Calculated properties

compound & symmetry & theory & volume [Å3/atom] \\
\hline
Ti2RhSi2 & P4/mbm & PBEsol & 14.3 \\